Calculated properties

VS in Pnma / GGA-PBEsol / intrinsic resistivity at 300 K: 73.4 μΩ cm
LiK₂BiF₆ in R-3 / r²SCAN / electron effective mass: 1.80 m_0
Sc₃In₂GaN₆ in Amm2 / GGA-PBEsol / lowest ω_opt(Γ) (< 0 if imaginary): -67.09 1/cm
AlRuGa in Cmcm, in the MgRuGa lattice / LDA / theoretical bandgap energy: 0.00 eV
IrRu₃ in Imm2 / HSEsol+SOC / theoretical bandgap energy: 0.00 eV
Ba3Sc2S6 in I4/mmm / r²SCAN / electron effective mass: 1.00 m_0
AlB₂N₃ in P6₃mc, P = 8 GPa / LDA / mean atomic volume: 7.0 Å3/atom
WC-type MoC, biaxially strained by +3% in the (10-10) plane, cell otherwise fixed / PET-OMAD-S (machine-learned potential) / strain energy: 43.96 meV atom⁻¹ / direction-averaged in-plane stress σip (positive for tension): 21.72 GPa
CdGaPSe in R3m / WC / electron effective mass: 0.05 m_0
Na₂YKI₅Br in P1 / r²SCAN / mean atomic volume: 41.3 Å3/atom
ScIn₃Se₆ in R3m / HSE06+D3(BJ) / theoretical min. direct gap: 1.363 eV
V₃Cr₂W₇ in Immm, (100)-plane biaxial strain: +3.6% / rev-vdW-DF2 / density of states within about 0.4 eV of the Fermi energy: 0.580 states/eV per atom